At the r2SCAN+rVV10 level, a C atom (bonded to 2 H, C and P) of intact adsorbed BuPO3H2 on dried non-crystalline SiO2 with strained, surface-exposed Si and free OH at an areal density of 1.4 nm⁻² (coverage 0.69 per nm²) (remark: one small patch, and a learned potential made the glass; the surface is metastable, as it has a lower form; at best metastable, as a reacted form is lower) shows a bond distance R(C–H) of 1.09 Å, an internuclear distance of the carbon-carbon bond of 1.54 Å, a bond distance R(C–P) of 1.76 Å and a height along the surface normal, measured from the adsorbate-free slab's topmost heavy atom of 1.9 Å.